[DFT-r2SCAN] orthorhombic WCoPt₂ [Cmcm]: reflectivity at 589 nm = 58.70 %, optical constant n at 589 nm = 4.553, imaginary part of the refractive index at 589 nm = 3.642, optical constant n at 193 nm = 1.447, imaginary part of the refractive index at 193 nm = 2.266
[vdW-DF-cx] In3GaS4 [Pm], Te substituting for S (site 4 of 4), 1 in 16 (remark: doubtful: it includes the strain energy of another functional's geometry): ΔE_sub = 1.20 eV
[DFT-PBEsol] Heusler Co₂MnGa [Fm3̄m], In at the Mn position, substitution level 1/8: ΔE_sub = 1.24 eV
[MS1] Fe4PtPd [F-43m] (remark: doubtful: it includes the strain energy of another functional's geometry): ΔHf = -0.10 eV/atom
[HSEsol] PtAg [R-3m], (10-11) surface, 4.8 Å film: E_vac − EF = 5.17 eV
[DFT-PBEsol] tetragonal Y₂IrIn [P4/mmm], (110) surface plane, thickness t = 9.7 Å: E_vac − EF = 3.47 eV
[DFT-PBEsol] trirutile Ta₂VO₆, Pb at the Ta position, substitution level 1/8 (remark: not the ground state): ΔE_sub = 4.54 eV
[DFT-HSE06] monoclinic Cu₂Al₂STe₃ [C2], Cl at the Te position (site 1 of 2), substitution level 1/12: theoretical widest DOS gap near the Fermi level EF = 1.873 eV, theoretical occupied-unoccupied gap = 0.000 eV